Q: What does r2SCAN+rVV10 give for one CH4 molecule in densified a-SiO2 (in the ring of 10 Si and 10 O forming one cell's limiting constriction, whose centre lies 2.04 Å from the nearest atom of the undistorted network, shortest contact 2.18 Å for H···O) (remark: not checked against measurements; the glass is a bond-switching model)?
A: The activation energy of permeability (peak of the lowest-barrier path across the glass, gas-phase reference) is 2.02 eV, the migration energy Em (deepest site to the peak of the lowest-barrier path across the glass) is 2.24 eV and the ZPE correction to the activation energy of permeation is 0.15 eV.